Neutral titanium on the ruthenium site in TiNbRu2 intermetallic in Fm-3m, #225 (32-atom simulation cell) was studied in GGA-PBEsol, where its electronic density of states near the Fermi level (within about 0.4 eV) equals 0.766 states/eV per atom. Sb substituting for Nb in NbMoS2Se2 in P-6m2 (1 in 4) was studied in RPBE (remark: doubtful), where its electronic density of states near the Fermi level (within about 0.4 eV) equals 0.275 states/eV per atom. Aluminum on the tin site (site 2 of 2) in Pd3Mg3Sn2 intermetallic in Pmm2, #25 (x_Al = 25%) was studied in GGA-PBEsol, where its electronic density of states near the Fermi level (within about 0.4 eV) equals 0.316 states/eV per atom. Within GGA-PBE, Ag substituting for Au in SrAuSi3 in I4mm (1 in 5) is found to have an electronic density of states near the Fermi level (within about 0.4 eV) of 0.291 states/eV per atom. Within WC, technetium (Tc) in Fm-3m, #225 is found to have an electronic density of states near the Fermi level (within about 0.4 eV) of 1.082 states/eV per atom. Within r²SCAN, Au3Ag intermetallic in R-3m, #166 (remark: doubtful) is found to have an electronic density of states near the Fermi level (within about 0.4 eV) of 0.333 states/eV per atom. antifluorite diberyllium boride was studied in MS2, where its electronic density of states near the Fermi level (within about 0.4 eV) equals 0.243 states/eV per atom. Hafnium on the zirconium site (site 3 of 3) in zirconium tungsten titanium carbide (Zr3WTiC5) in R3m, #160 (x_Hf = 11.1%) was studied in r2SCAN+SOC (remark: doubtful: the cells may differ in a second way, such as a distortion that only some of them made, so their differences needn't come from the stated change), where its electronic density of states near the Fermi level (within about 0.4 eV) equals 0.204 states/eV per atom. Within vdW-DF-cx, gallium on the silicon site in A15 trichromium silicide (on 1 of 8 sublattice sites) is found to have an electronic density of states near the Fermi level (within about 0.4 eV) of 0.695 states/eV per atom. Within r²SCAN, neutral titanium on the tantalum site in titanium tantalum nitride (TiTa2N3) in I4/mmm, #139 (30-atom simulation cell) is found to have an electronic density of states near the Fermi level (within about 0.4 eV) of 0.403 states/eV per atom. zirconium hafnium niobium nitride (ZrHf2Nb2N5) in Imm2, #44 was studied in GGA-PBE, where its electronic density of states near the Fermi level (within about 0.4 eV) equals 0.389 states/eV per atom. Within r²SCAN, a neutral vacant tin site (site 2 of 2) in Au3Cu3Sn2 intermetallic in Amm2, #38 (32-atom simulation cell) is found to have an electronic density of states near the Fermi level (within about 0.4 eV) of 0.285 states/eV per atom. Within r²SCAN, Li substituting for Zn in beta-brass (CuZn) in Pm-3m (12.5% Li) (remark: doubtful: the k-mesh, or the interpolation on it, may be too coarse) is found to have an electronic density of states near the Fermi level (within about 0.4 eV) of 0.269 states/eV per atom. Within r2SCAN+D3(BJ), chlorine on the sulfur site (site 1 of 4) in Zr3PtS4Te4 in Pm, #6 (on 1 of 8 sublattice sites) is found to have an electronic density of states near the Fermi level (within about 0.4 eV) of 0.217 states/eV per atom. Within r2SCAN+D3(BJ), a neutral Nb-on-Mo antisite in MoNbS4 in P-6m2 (under -1.2% of biaxial strain in the (0001) plane, 24-atom cell) (remark: doubtful) is found to have an electronic density of states near the Fermi level (within about 0.4 eV) of 0.471 states/eV per atom. Hydrogen on the nitrogen site (site 1 of 2) in Hf2CN in P2/m, #10 (on 1 of 6 sublattice sites) was studied in LDA, where its electronic density of states near the Fermi level (within about 0.4 eV) equals 0.225 states/eV per atom. Within TPSS, a neutral vacant silver site in Al3Ag intermetallic in Pm-3m, #221 (32-atom simulation cell) (remark: doubtful) is found to have an electronic density of states near the Fermi level (within about 0.4 eV) of 0.389 states/eV per atom. A neutral copper interstitial defect in 1T-titanium(IV) selenide (27-atom simulation cell, -3.6% equibiaxial strain parallel to (0001)) was studied in GFN1-xTB (tight binding) (remark: doubtful: it relaxed to a cell whose proportions differ from the given one's by over 8%), where its electronic density of states near the Fermi level (within about 0.4 eV) equals 0.851 states/eV per atom. Within r²SCAN, yttrium monosulphide (YS) in Immm, #71 is found to have an electronic density of states near the Fermi level (within about 0.4 eV) of 0.407 states/eV per atom. titanium molybdenum sulfide (TiMo3S8) in P-6m2, #187 was studied in r²SCAN, where its electronic density of states near the Fermi level (within about 0.4 eV) equals 0.134 states/eV per atom. Within GGA-PBEsol, AgPd3Zn4 intermetallic in R-3m, #166 is found to have an electronic density of states near the Fermi level (within about 0.4 eV) of 0.342 states/eV per atom and an energy of mixing ΔE_mix (reference states: AgZn and PdZn, both in space group R-3m) of -9.994 meV/atom. Within LDA, ordered Sn0.1Ge0.9 in Cm, #8 is found to have an electronic density of states near the Fermi level (within about 0.4 eV) of 0.051 states/eV per atom. CrTaC2 in P-6 was studied in LDA, where its electronic density of states near the Fermi level (within about 0.4 eV) equals 0.447 states/eV per atom. hafnium tantalum carbide (Hf3TaC4) in P4/mmm, #123 was studied in GGA-PBEsol, where its electronic density of states near the Fermi level (within about 0.4 eV) equals 0.209 states/eV per atom. Within GGA-PBEsol, hcp Mg in P63/mmc is found to have an electronic density of states near the Fermi level (within about 0.4 eV) of 0.393 states/eV per atom. Within rVV10, B2 YIn is found to have an electronic density of states near the Fermi level (within about 0.4 eV) of 0.649 states/eV per atom, a Hill shear modulus of 21.82 GPa, a Young's modulus (Voigt–Reuss–Hill average) of 58.16 GPa, an elastic tensor component C11 of 66.94 GPa, an elastic tensor component C12 of 53.52 GPa and an elastic tensor component C44 of 45.37 GPa. A neutral vacant palladium site in cubic Laves phase SrPd2 in Fd-3m, #227 (24-atom simulation cell) was studied in GGA-PBEsol, where its electronic density of states near the Fermi level (within about 0.4 eV) equals 0.437 states/eV per atom. Within LDA (VWN), tungsten on the niobium site (next to 6 C) in Nb4C3N in P-6m2, #187 (x_W = 25%) is found to have an electronic density of states near the Fermi level (within about 0.4 eV) of 0.528 states/eV per atom. Mo3ReS5Se3 in Pm, #6 was studied in LDA, where its electronic density of states near the Fermi level (within about 0.4 eV) equals 0.265 states/eV per atom. Neutral interstitial palladium in PtPdTe2Se2 in P3m1, #156 (36-atom simulation cell) was studied in GGA-PBEsol, where its electronic density of states near the Fermi level (within about 0.4 eV) equals 0.401 states/eV per atom. Mercury on the aluminum site (next to 3 Al) in ordered LaAl1.5In0.5 in Pmm2, #25 (on 1 of 12 sublattice sites) was studied in GGA-PBEsol, where its electronic density of states near the Fermi level (within about 0.4 eV) equals 0.593 states/eV per atom. HfZrN2 in P-3m1 was studied in rev-vdW-DF2, where its electronic density of states near the Fermi level (within about 0.4 eV) equals 0.261 states/eV per atom.